First-principles data

The reaction H(surface) + HI(g) → I(surface) + H2(g) on Si(110) with top-site H termination (one H per top Si atom) and 7.2 I per nm² substituted for H (1.25 nm² cell) was studied in HSE06//r²SCAN+rVV10 (remark: r2SCAN+rVV10 missed its lab check on metals; a rebuilt layer, which a real surface needn't reach), where its mean reaction energy (from zero up to this coverage) equals -0.37 eV and its mean reaction energy (from 4.8 per nm² up to this coverage) equals -0.15 eV. The reaction 1/2 Br2(g) → Br(surface) on initially bare Mo(211), after adsorbing 2.1 Br per nm² (0.97 nm² cell) was studied in rev-vdW-DF2//r²SCAN+rVV10 (remark: r2SCAN+rVV10 missed its lab check; its electronic state is in doubt; r2SCAN+rVV10's magnetism here may be an artefact), where its mean reaction energy (from zero up to this coverage) equals -3.05 eV and its mean reaction energy (from 1.0 per nm² up to this coverage) equals -3.10 eV. Within RPBE//r²SCAN+rVV10, the reaction O(surface) + Br2(g) → 2 Br(surface) + 1/2 O2(g) on initially clean monoclinic WO₃(001) with 5.5 O per nm² each replaced by 2 Br (1.08 nm² cell) (remark: not checked against measurements; a rebuilt layer, which a real surface needn't reach) is found to have a mean reaction energy (from zero up to this coverage) of 1.78 eV. The reaction 1/2 I2(g) → I(surface) on I/Nb(110) with 3.3 I atoms nm⁻² adsorbed on the originally clean surface (0.92 nm² cell) was studied in r²SCAN+rVV10 (remark: this method missed its lab check), where its mean reaction energy (from zero up to this coverage) equals -3.25 eV and its mean reaction energy (from 1.1 per nm² up to this coverage) equals -3.24 eV. The reaction O(surface) + H2S(g) → S(surface) + H2O(g) on initially bare tetragonal SrTiO3(001), SrO-ended, after replacing 14.9 O per nm² by S (1.21 nm² cell) was studied in HSE06//r²SCAN+rVV10 (remark: not checked against measurements; a rebuilt layer, which a real surface needn't reach; the slab may be too thin), where its mean reaction energy (from zero up to this coverage) equals 0.24 eV and its mean reaction energy (from 9.9 per nm² up to this coverage) equals 0.56 eV. Within rev-vdW-DF2//r²SCAN+rVV10, the reaction 1/2 F2(g) → F(surface) on 4H-SiC(112̄0) with 22.4 F per nm² adsorbed onto the initially bare surface (1.07 nm² cell) (remark: r2SCAN+rVV10 missed its lab check on metals; a rebuilt layer, which a real surface needn't reach) is found to have a mean reaction energy (from zero up to this coverage) of -3.98 eV and a mean reaction energy (from 18.7 per nm² up to this coverage) of -3.86 eV. The reaction HCl(g) → Cl(surface) + 1/2 H2(g) on initially bare Rh(100), after adsorbing 7.0 Cl per nm² (1.15 nm² cell) was studied in r²SCAN+rVV10 (remark: this method missed its lab check; its electronic state is in doubt; r2SCAN+rVV10's magnetism here may be an artefact), where its mean reaction energy (from zero up to this coverage) equals -1.51 eV. Within rev-vdW-DF2//r²SCAN+rVV10, the reaction HF(g) → F(surface) + 1/2 H2(g) on F/Au(111) with 6.9 F atoms nm⁻² adsorbed on the originally clean surface (0.87 nm² cell) (remark: r2SCAN+rVV10 missed its lab check; a rebuilt layer, which a real surface needn't reach) is found to have a mean reaction energy (from zero up to this coverage) of 1.06 eV. The reaction Br(g) → Br(surface) on reconstructed C54 TiSi₂(001) slab with 15.3 Br per nm² adsorbed (1.57 nm² cell) was studied in rev-vdW-DF2//r²SCAN+rVV10 (remark: not checked against measurements; a lower structure may exist; a rebuilt layer, which a real surface needn't reach; r2SCAN+rVV10's magnetism here may be an artefact), where its mean reaction energy (from zero up to this coverage) equals -2.72 eV. Within RPA@PBEsol//r²SCAN+rVV10, the reaction H2S(g) → S(surface) + H2(g) on Ge(100) slab with S surface coverage of 0.8 atoms per square nanometre, built from the bare p(2×2) surface with buckled dimers (1.28 nm² cell) (remark: r2SCAN+rVV10 missed its lab check on metals) is found to have a mean reaction energy (from zero up to this coverage) of -0.74 eV. Within r²SCAN+rVV10, the reaction 1/2 Br2(g) → Br(surface) on Br/Ru(101̄0) with 17.4 Br atoms nm⁻² adsorbed on the originally clean surface (0.92 nm² cell) (remark: this method missed its lab check; a lower structure may exist; a rebuilt layer, which a real surface needn't reach; its electronic state is in doubt; r2SCAN+rVV10's magnetism here may be an artefact) is found to have a mean reaction energy (from zero up to this coverage) of -1.36 eV and a mean reaction energy (from 13.1 per nm² up to this coverage) of -0.47 eV. The reaction O(surface) + H2S(g) → S(surface) + H2O(g) on initially bare α-quartz SiO2(0001), closed by siloxane bridges, after replacing 2.8 O per nm² by S (1.44 nm² cell) was studied in rev-vdW-DF2//r²SCAN+rVV10 (remark: not checked against measurements), where its mean reaction energy (from zero up to this coverage) equals 1.27 eV and its mean reaction energy (from 1.4 per nm² up to this coverage) equals 0.99 eV. Within r²SCAN+rVV10, the reaction Br(g) → Br(surface) on Br/Ir(100) with 6.8 Br atoms nm⁻² adsorbed on the originally clean surface (1.18 nm² cell) (remark: this method missed its lab check) is found to have a mean reaction energy (from zero up to this coverage) of -3.39 eV. The reaction HCl(g) → HCl(surface, split or whole) on initially clean α-MoO₃(010) surface after adsorption of 3.1 HCl molecules per nm² (1.29 nm² cell) was studied in r²SCAN+rVV10 (remark: not checked against measurements; a rebuilt layer, which a real surface needn't reach; the slab may be too thin), where its mean reaction energy (from zero up to this coverage) equals -0.35 eV and its mean reaction energy (from 1.5 per nm² up to this coverage) equals -0.47 eV. Within RPA@PBEsol//r²SCAN+rVV10, the reaction O(surface) + 2 HF(g) → 2 F(surface) + H2O(g) on initially clean anatase TiO₂(001) after substitution of 3.1 O atoms per nm², each by 2 F (1.28 nm² cell) (remark: not checked against measurements; the starting surface has a lower form) is found to have a mean reaction energy (from zero up to this coverage) of -1.95 eV. The reaction HI(g) → I(surface) + 1/2 H2(g) on TiN(100) + 11.2 I/nm² (adsorbed on the bare surface) (0.71 nm² cell) was studied in RPBE//r²SCAN+rVV10 (remark: not checked against measurements; a rebuilt layer, which a real surface needn't reach), where its mean reaction energy (from zero up to this coverage) equals -0.39 eV.